DFT results

Calculations on a neutral Hf vacancy (site 1 of 3) in Hf5ZrC6 [P-3m1] (36-atom cell, from the pure elements) with HSE06 (remark: doubtful: it includes the strain energy of another functional's geometry) yield a formation energy of 11.0 eV. With WC, we obtain for a neutral O vacancy (2-fold site) in MoK2O3S [C2/m, no. 12] (pure-element reservoirs, 28-atom supercell) (remark: doubtful: it includes the strain energy of another functional's geometry) a formation energy of 5.0 eV. With PET-MAD-S 1.6 (machine-learned potential), we obtain for a neutral Te vacancy in MoTaSe3Te [Pmm2, no. 25] (pure-element reservoirs, 24-atom supercell) (remark: doubtful: it includes the strain energy of another functional's geometry) a formation energy of 2.4 eV. Calculations on a neutral Ti vacancy (site 1 of 2) in HfZr2Ti2N5 [I4mm] (50-atom cell, from the pure elements) with r2SCAN (remark: doubtful) yield a formation energy of 1.9 eV. With MACE-MPA-0 (machine-learned potential), we obtain for neutral antisite Ga on the P sublattice in GaFe5P [P4/mmm, no. 123] (pure-element reservoirs, 28-atom supercell) a formation energy of 2.0 eV. With LDA, we obtain for neutral interstitial O in Ge2Si5C [Amm2, no. 38] (pure-element reservoirs, 32-atom supercell) (remark: doubtful: it includes the strain energy of another functional's geometry) a formation energy of -3.7 eV. Calculations on a neutral Sn vacancy in Y5Ga2Sn [Fmmm] (32-atom cell, from the pure elements) with PBEsol (remark: doubtful: it relaxed to a cell whose proportions differ from the given one's by over 8%) yield a formation energy of 3.9 eV. With PBEsol, we obtain for neutral antisite Al on the Cr sublattice in Al2Cr2V3 [R-3m, no. 166] (pure-element reservoirs, 28-atom supercell) a formation energy of -0.3 eV. Calculations on a neutral O vacancy (next to 1 Fe) in YFe2O4 [C2/m] (28-atom cell, from the pure elements) with PBEsol (remark: doubtful: a label or description may not fit the structure that was computed) yield a formation energy of 3.3 eV. With r2SCAN+SOC, we obtain for a neutral Ta vacancy (next to 4 Au, 4 Nb and 6 Ta) in AuNb2Ta3 [P4/mmm, no. 123] (pure-element reservoirs, 24-atom supercell) (remark: doubtful: it includes the strain energy of another functional's geometry) a formation energy of 2.1 eV. Calculations on a neutral Se vacancy (next to 1 Mn) in MnGdCsSe3 [Cmcm, no. 63] (pure-element reservoirs, 36-atom supercell) with r2SCAN (remark: not the ground state; doubtful: it includes the strain energy of another functional's geometry) yield a formation energy of 4.3 eV. With OFR2, we obtain for a neutral Ni vacancy in LaNi2Al3 [P6/mmm] (54-atom cell, from the pure elements) (remark: doubtful: it includes the strain energy of another functional's geometry) a formation energy of 1.3 eV.